We ran r2SCAN+rVV10 on melt-quenched amorphous In0.74W0.18Zn0.08O1.73 (remark: a learned potential made the glass) and found that its density is 6.859 g/cm³, its Young's modulus is 92.2 GPa, its mean coordination of the cations is 5.51, its mean bond length is 2.093 Å and its formation energy is -1.89 eV/atom.

When melt-quenched amorphous SnGaInOx (Sn:Ga:In = 73:20:7) is calculated with r2SCAN+rVV10 (remark: a learned potential made the glass), the density is 6.502 g/cm³, the Young's modulus is 135 GPa, the mean coordination of the cations is 5.70, the mean bond length is 2.052 Å and the formation energy is -1.79 eV/atom.

We ran r2SCAN+rVV10 on melt-quenched amorphous TiTeOx (Ti:Te = 22:78) (remark: a learned potential made the glass) and found that its density is 5.287 g/cm³, its Young's modulus is 50.4 GPa, its mean coordination of the cations is 4.41, its mean bond length is 1.950 Å and its formation energy is -1.57 eV/atom.

When amorphous As37Ge24Se39 is calculated with r2SCAN+rVV10 (remark: a learned potential made the glass), the density is 4.568 g/cm³, the Young's modulus is 24.1 GPa, the mean coordination is 2.86, the mean bond length is 2.441 Å and the formation energy is -0.0573 eV/atom.